Calculated properties

## AlAs (aluminum arsenide), substitutional Mg impurity at the Al site, charge -1, no free-carrier scattering, 1e20 defects/cm³
PBEsol (partly with r²SCAN force constants) + T-matrix and Boltzmann transport results
remark: the same calculation in r2SCAN missed its lab check on dopants that give free carriers; the defect's scattering is probably a little low
average phonon-defect scattering rate at 0.5 THz due to force-constant changes only: 0.014 ns⁻¹
average phonon-defect scattering rate at 1 THz due to force-constant changes only: 0.25 ns⁻¹
average phonon-defect scattering rate at 1.5 THz due to force-constant changes only: 2.5 ns⁻¹
average phonon-defect scattering rate at 2 THz due to force-constant changes only: 48 ns⁻¹
average phonon-defect scattering rate at 3 THz due to force-constant changes only: 40 ns⁻¹
average phonon-defect scattering rate at 4 THz due to force-constant changes only: 32 ns⁻¹

## Ge (germanium), interstitial As, charge -1, no free-carrier scattering, 1e20 defects/cm³
HSE06 (partly with r²SCAN force constants) + T-matrix and Boltzmann transport results
remark: the same calculation in r2SCAN missed its lab check on dopants that give free carriers; from a small supercell, whose images affect the defect strongly
average phonon-defect scattering rate at 0.5 THz due to force-constant changes only: 0.090 ns⁻¹
average phonon-defect scattering rate at 1 THz due to force-constant changes only: 2.4 ns⁻¹
average phonon-defect scattering rate at 1.5 THz due to force-constant changes only: 53 ns⁻¹
average phonon-defect scattering rate at 2 THz due to force-constant changes only: 91 ns⁻¹
average phonon-defect scattering rate at 3 THz due to force-constant changes only: 85 ns⁻¹
average phonon-defect scattering rate at 4 THz due to force-constant changes only: 51 ns⁻¹